gaseous Rh(C5Me5)⁺, doublet, cation of: (pentamethylcyclopentadienyl)rhodium | ωB97X-D3(BJ) | zero-point energy E_ZP 6.062 eV